First-principles data

* trigonal Al3AsS3 (P3m1): HSE06 hybrid DFT (remark: or more) hole mass in HSE06, in the heaviest direction 50 mₑ